Computed values

Calculations on a C atom (in C3H9Si; bonded to 3 H and Si; one of 3 alike) of reacted SiMe3Cl (split into C3H9Si (on N) and Cl (on Hf)) on aminated monoclinic HfO$_{2}$(001) (bridging NH$_{2}$: 3.8 nm⁻², bridging OH: 3.8 nm⁻²) (surface coverage 0.95 nm⁻²) with PBEsol ΔSCF on r2SCAN+rVV10 geometries (remark: not checked against measurements; the surface is metastable, as it has a lower form; other products may be lower) yield a ΔE$_{B}$(C 1s) relative to C bound to one Si and 3 H in gaseous (CH3)3SiCl of -1.11 eV.

Calculations on an O atom (bonded to 2 In and 1 Ga; 3.87 Å from the defect) at interstitial H (charge -1; as H on metal; nearest metals In at 1.9 Å, In at 2.0 Å, Ga at 2.8 Å, Ga at 3.2 Å and In at 3.4 Å) in amorphous InGaO_x (In/Ga = 3/1) with LAK on r2SCAN geometries (remark: such values missed their lab check; a learned potential made the glass; usually not the lowest form at this charge) yield a ¹⁷O C_Q of 4.77 MHz.

Calculations on the reaction AlH(acac)* → Al(acac)* + H* on Al/Rh-terminated RhAl(110) (acac: acetylacetonate) with RPBE//rev-vdW-DF2 (remark: this method puts whole depositions too far uphill) yield an energy of reaction with all species adsorbed separately of -0.01 eV.

Calculations on the gas-phase dissociative ionization e⁻ + AlCl2(OPh) → AlCl2 + OPh⁺ + 2 e⁻ with PBE0-D3(BJ)//ωB97X-D3(BJ) (remark: not checked against measurements) yield an E$_{th}$ (thermochemical, 0 K) of 12.58 eV.

Calculations on a surface Si atom (bonded to 4 Ni and Si, and to Ge of the adsorbate; 0.1 Å above the adsorbate-free surface's top heavy atom) beside reacted GeH4 (split into GeH3 (on Ni and Si) and H (on Si)) on clean (010) face of orthorhombic NiSi (Pnma, shortest axis b) (surface coverage 0.89 nm⁻²) with r2SCAN+rVV10 (remark: the thin slab distorts; the surface is metastable, as it has a lower form; other products may be lower) yield a d$_{min}$(Si–Ni) of 2.27 angstrom, a distance from Si to its farthest bonded Ni neighbor of 2.65 angstrom, a length of the Si–Si bond of 2.48 angstrom and an interatomic distance of the Si-Ge bond (substrate to adsorbate) of 2.38 angstrom.

With HSE06 on r2SCAN+rVV10 geometries, we obtain for wurtzite Al0.75Sc0.25N with Ga on 25% of the cation sites (stress-free, one quasi-random Al24Sc12Ga12N48 cell, lowest unconstrained path found for polarization reversal in 48 formula units) (remark: not checked against measurements) a polarization switching barrier of 79.5 meV per formula unit.

Calculations on the elementary step SiHOC(CH$_{3}$)(CHC(CH$_{3}$)(O))* → SiOC(CH$_{3}$)(CHC(CH$_{3}$)(O))* + H* over the Mo(111) slab with harmonic transition-state theory on rev-vdW-DF2 (remark: this method missed its lab check on barriers; the barrier may be far too high, as the path may not begin at the reactant's lowest pose) yield a log10(k$_{1}$/s⁻¹), forward step, T = 200 °C of 10.2, a log10(k$_{1}$/s⁻¹), forward step, T = 300 °C of 10.8, a log10(k$_{1}$/s⁻¹), forward step, T = 400 °C of 11.2 and a log10(k$_{rev}$/s⁻¹) at 300 °C, per site at unit coverages of 8.0.

With ωB97M-V/SMD//B3LYP-D4, we obtain for the first transition state in the aqueous cleavage of the B-O bond of B(OH)2-OSi(OH)3 (a cluster model of borosilicate glass) by H2O2 (keeping its O-O bond) (3 further explicit waters, etchant at 1 mol/L, associative path; at this point: B-O forms and H transfer) a WBI of the B–O bond to the leaving group of 0.81, a charge of the central B in Knizia's intrinsic atomic orbital scheme of 0.88 e, an IAO charge on the leaving O of -0.90 e and a B-O Wiberg bond order (forming bond) of 0.53.